* cassiterite (SnO₂), defect pair of a substitutional N impurity at the O site and a substitutional Al impurity at the Sn site (N_O–Al_Sn), charge -1, spin 1/2, about C2v symmetry, nucleus: Sn with 5 O at 2.07 to 2.09 Å and 1 N at 2.11 Å, 2.11 Å from the atom with the most spin, mean of 2 alike: HSE06 (remark: the isotropic part lacks core polarization) principal ¹¹⁹Sn hyperfine value (smallest in size) 458 MHz, principal ¹¹⁹Sn hyperfine value (middle in size) 464 MHz, principal ¹¹⁹Sn hyperfine value (largest in size) 495 MHz
* reactant complex of the gas-phase oxidative addition CuCp + SiH2Cl2 → Cu(SiH2Cl)CpCl, total electron spin 0: r2SCAN-D4//ωB97X-D3(BJ) (remark: not checked against measurements) enthalpy at 298 K relative to the separated reactants -137.1 kJ/mol
* AlF* on Al-terminated Ni₂Al₃(10-11): optB88-vdW//rev-vdW-DF2 (remark: the same calculation in rev-vdW-DF2 missed its lab check) adsorption energy (negative if bound) -2.00 eV, formation energy (against Al(s), HF(g) and H2(g)) -2.15 eV
* 2H-WS2 (P63/mmc) with Ge on 2.08% of the S sites (7.7×10²⁰ cm⁻³), bulk layered crystal, periodic array of neutral dopants, at the undoped r2SCAN+rVV10 lattice, site symmetry 3m, no spin-orbit coupling: TASK on r2SCAN+rVV10 geometries (remark: not checked against measurements; another form is close in energy, and other methods may prefer it) theoretical mean energy of the minority-spin impurity band in the gap (above the valence band edge) 0.15 eV, theoretical bottom of the minority-spin impurity band in the gap (above the valence band edge) 0.10 eV, theoretical top of the minority-spin impurity band in the gap (above the valence band edge) 0.25 eV, filling of the minority-spin impurity band in the gap 2 %, share on Ge of the minority-spin impurity band in the gap 16 %, share on Ge's neighbors of the minority-spin impurity band in the gap 43 %
* reaction Ru(cymene)(chd)* → Ru(cymene)* + chd* on Ru(0001) precovered with 3.8 NH per nm², 1.59 nm² cell, chd: 1,3-cyclohexadiene, cymene: p-cymene: RPBE//rev-vdW-DF2 (remark: the path may rise further; any barrier to entering the layer is left out; only an estimate, as no saddle converged) energy of the transition state relative to the gas-phase reactant 2.72 eV
* AuAl2 (Fm-3m), Cd migration by the vacancy mechanism, on Al's site, paired with a vacancy of Al: optB86b-vdW on r2SCAN geometries (remark: the same calculation in r2SCAN missed its lab check) activation energy of diffusion at a fixed vacancy concentration 0.85 eV
* wurtzite AlN with B on 4.17% of the cation sites and La on 4.17% of the cation sites, stress-free, one quasi-random Al44B2La2N48 cell, uniform polarization reversal through the layered hexagonal structure: LDA (remark: not checked against measurements) switching barrier 267.1 meV per formula unit, energy of the reversed state relative to the start, with the dopants left in place -6.6 meV per formula unit, spontaneous polarization (half the charge switched along c) 135.1 μC/cm²
* cubic Y2O3 (Ia-3), Zn on Y's site, charge 0, spin 1/2, on the Y site with 6 O at a mean 2.28 Å, about C1 symmetry: HSE06 (remark: a lower, rearranged state exists) net spin on all the O atoms 1.03 electrons, net spin on all the Y atoms -0.03 electrons, net spin on all the Zn atoms 0.00 electrons
* orthorhombic RhSi (Pnma), diffusion of interstitial Ar, stable site: Ar in place of Si, Si pushed out, slowest path, the [100] direction: PBEsol + harmonic transition-state theory on rescaled r2SCAN geometries and vibrations (remark: not checked against measurements; the small cell strains the interstitial, raising its energy; the small cell strains the saddle, raising its energy; one saddle of the network is mostly a move of host atoms, with an assumed prefactor; a lower path may have been missed; most of the impurity would be trapped at vacancies, so a measured diffusivity would be lower) log10 of the diffusivity in m²/s (100 °C) -31.0, log10 of the diffusivity in m²/s (400 °C) -19.9, log10 of the diffusivity in m²/s (800 °C) -14.8, activation energy of diffusion (Arrhenius slope at 400 °C) 1.84 eV, log10 of the diffusion prefactor D0 in m²/s (400 °C) -6.1
* In-Zn-O in the amorphous phase (In:Zn at. ratio 1:2), Zn atom (bonded to 4 O; 3.31 Å from the defect) at interstitial H (charge -1; as H on metal; nearest metals Zn at 1.6 Å, In at 1.8 Å, Zn at 2.3 Å, Zn at 3.3 Å and In at 3.4 Å): r²SCAN (remark: such values missed their lab check; a learned potential made the glass; usually not the lowest form at this charge) quadrupole coupling C_Q of ⁶⁷Zn 17.4 MHz, field-gradient asymmetry η 0.54
* GaAs(110) with one OH on each top Ga and one H on each top As, with adsorbed CF₂, adsorbed as the whole molecule, 0.74 per square nanometre: r2SCAN+rVV10 (remark: the surface is metastable, as it has a lower form; at best metastable, as a reacted form is lower in r2SCAN+rVV10; a bond of the surface opens) deformation energy of the surface 1.52 eV, deformation energy of the adsorbate 0.22 eV, interaction energy of the deformed adsorbate and surface -2.95 eV, nonlocal dispersion term of the adsorption energy -0.21 eV, zero-point energy change on adsorption 0.08 eV, highest harmonic wavenumber of the adsorbate 1040 cm-1
* zinc-blende InP (F-43m), defect pair of a missing P atom and a substitutional Cd impurity at the In site (V_P–Cd_In), most stable geometry for each charge state: HSE06 lowest principal value of the elastic dipole (positive if it expands the crystal) (charge +2, Fermi level at the valence band top) 8.5 eV, middle principal value of the elastic dipole (positive if it expands the crystal) (charge +2, Fermi level at the valence band top) 11.2 eV, highest principal value of the elastic dipole (positive if it expands the crystal) (charge +2, Fermi level at the valence band top) 11.2 eV
* Zr-doped MgZnO₂ (Pmc2₁), 6.25% Zr_Mg, 1.3×10²¹ cm⁻³, ordered alloy phase, periodic dopants in the neutral charge state, undoped r2SCAN lattice vectors, spin-orbit effects omitted: TASK on r2SCAN geometries (remark: not checked against measurements) number of free electrons per dopant 2
* anion-substituted WZ AlN ([As] = 4.17% of anions), free of stress, Al₄₈N₄₆As₂ per cell, coherent 180° polarization switching through the hexagonal layered form: LDA (remark: not checked against measurements) switching barrier 263.8 meV per formula unit, energy of the reversed state relative to the start, with the dopants left in place 0.0 meV per formula unit, spontaneous polarization (half the charge switched along c) 130.9 μC/cm²
* amorphous phase of In-Ga-Zn-O with 3:2:1 cation stoichiometry, In atom (with a share of the trapped electrons; neighbours O at 2.11, 2.22 and 2.25 Å; nearest metal In at 2.92 Å; 2.64 Å from the defect) at interstitial H (charge -1; as a hydroxyl; nearest metals Ga at 2.3 Å, Ga at 2.5 Å, In at 2.6 Å, In at 3.1 Å and In at 3.2 Å): HSE06 ΔSCF on r2SCAN geometries (remark: not checked against measurements; a learned potential made the glass; metals trap two of the electrons, and in HSE06 such forms are almost never as stable as charge +1; includes a lasting rearrangement of the glass; without the cell's charged background, about 0.2 eV higher per unit of positive charge) core-level In 3d binding-energy shift (relative to its element's mean in the defect-free film) -0.27 eV
* cubic W (Im-3m), randomly distributed substitutional Ni on W sites, concentration of 12.0 per 100 host sites, no thermal vibrations, isotropic average: PBEsol + Kubo-Greenwood residual resistivity 62.0 μΩ cm, residual resistivity per defect concentration 5.2 μΩ cm per % of sites